DFT results

an antiparallel bilayer of PtS2 in AbC AcB stacking, sites lettered from the bottom, anions in capitals, doped by two symmetric gates, carriers at 300 K, atoms held fixed | LDA (remark: not checked against measurements; rough if the carriers fill a light pocket) | Fermi level minus the valence band maximum with 3×10¹³ holes per cm²: 14 meV | Fermi level minus the valence band maximum with 1×10¹³ holes per cm²: 48 meV | Fermi level minus the valence band maximum with 0.3×10¹³ holes per cm²: 81 meV | Fermi level minus the conduction band minimum with 0.3×10¹³ electrons per cm²: -59 meV | Fermi level minus the conduction band minimum with 1×10¹³ electrons per cm²: -24 meV | Fermi level minus the conduction band minimum with 3×10¹³ electrons per cm²: 14 meV
amorphous In-Zn-O with In:Zn = 1:1, Zn atom (bonded to 4 O; 3.88 Å from the defect) at interstitial H (charge -1; as H on metal; nearest metals Zn at 1.7 Å, In at 1.8 Å, Zn at 2.5 Å, In at 2.8 Å and Zn at 3.3 Å) | LAK on r²SCAN geometries (remark: such values missed their lab check; a learned potential made the glass; usually not the lowest form at this charge) | quadrupole coupling C_Q of ⁶⁷Zn: -25.1 MHz
surface reaction CH₃C(C)CHC(C)CH₂(ads) + O(ads) → CH₃C(C)CHC(C)CH(ads) + OH(ads) on Ru(0001) | harmonic transition-state theory on RPBE//rev-vdW-DF2 | log10 of the forward rate constant in s⁻¹ (200 °C, per site at unit coverages): -5.1 | log10 of the forward rate constant in s⁻¹ (300 °C, per site at unit coverages): -1.9 | log10 of the forward rate constant in s⁻¹ (400 °C, per site at unit coverages): 0.4 | log10 of the backward rate constant in s⁻¹ (300 °C, per site at unit coverages): 5.8
free-standing Hf₀.₅Zr₀.₅O₂ slab (parent phase: non-polar orthorhombic Pbcn, orientation: (011), cation layers: 12), indices defined for lattice constants 4.9, 5.7, 5.2 Å, hafnium and zirconium occupying alternate planes, nothing adsorbed | r²SCAN+rVV10 (remark: not checked against measurements) | effective coordination number in cation layer 1 (counted from the face with the higher vacuum level): 4.5 | effective coordination number in cation layer 2 (counted from the face with the higher vacuum level): 5.6 | effective coordination number in cation layer 3 (counted from the face with the higher vacuum level): 5.9 | effective coordination number in cation layer 4 (counted from the face with the higher vacuum level): 5.8 | effective coordination number in cation layer 5 (counted from the face with the higher vacuum level): 5.8 | effective coordination number in cation layer 6 (counted from the face with the higher vacuum level): 5.8
Si (silicon), As–vacancy complex (As_Si–V_Si), charge +1, atom: As with 3 Si at 2.41 Å, part of the defect | HSE06 ΔSCF on r²SCAN geometries (remark: such values missed their lab check; one k-point can split like atoms by about 0.3 eV) | core-level As 3d binding-energy shift (relative to As on Si's site at charge +1): -1.05 eV
clean TiN(100), MoO2Cl2 adsorbed, simulation cell cross-section 1.16 nm² | r²SCAN+rVV10 | shortest distance from the molecule's O to the surface's Ti: 1.91 Å | shortest distance from the molecule's Mo to the surface's N: 2.03 Å | shortest distance from the molecule's Cl to the surface's Ti: 2.45 Å | elongation of the molecule's most stretched Mo-Cl bond on adsorption: 13 % | net Bader charge of the adsorbed molecule: -1.60 e
HCHO adsorbed on Si-terminated NiSi2(111) | rev-vdW-DF2 (remark: this method missed its lab check on binding energies) | harmonic free energy of adsorption at 10 Pa (200 °C): -0.16 eV | harmonic free energy of adsorption at 10 Pa (300 °C): 0.10 eV | harmonic free energy of adsorption at 10 Pa (400 °C): 0.35 eV
CH₃CH(CH₂)CH₃ transfer from Al(CH₃CH(CH₂)CH₃)3F* to the Al/Rh-terminated RhAl(110) surface to give Al(CH₃CH(CH₂)CH₃)2F* and CH₃CH(CH₂)CH₃* | r²SCAN+rVV10//rev-vdW-DF2 (remark: the same calculation in rev-vdW-DF2 missed its lab check) | activation barrier from the adsorbed reactant: 0.73 eV
initially bare Al(110), after adsorbing 4.4 O per nm², reaction 1/2 O2(g) → O(surface), 0.90 nm² cell | r²SCAN+rVV10 (remark: this method missed its lab check; a rebuilt layer, which a real surface needn't reach) | mean reaction energy (from zero up to this coverage): -4.56 eV | mean reaction energy (from 2.2 per nm² up to this coverage): -4.77 eV
Ni₂Al₃ (P-3m1), substitutional Cu on the Ni site | RPBE + defect scattering theory (remark: not checked against measurements) | residual resistivity in the dilute limit (averaged over directions): 1.11 μΩ cm per at.%
As–Cs pair (neutral atoms, isolated), lowest electronic state found, unrestricted calculation | scalar-relativistic Hartree-Fock (remark: unlike r2SCAN's) | net number of unpaired spins (0.45 Å apart): 2 | net number of unpaired spins (0.5 Å apart): 4 | net number of unpaired spins (2.4 Å apart): 2
Cl-for-O substitution in amorphous In-Ga oxide with 1 In to every 5 Ga, in place of an O atom that had three Ga nearest neighbors at 1.84, 1.84 and 1.92 Å | DD-PBE0 (remark: a learned potential made the glass; not checked against measurements; one site in one model; includes a lasting rearrangement of the glass) | transition level below conduction band (+1/-1): 0.52 eV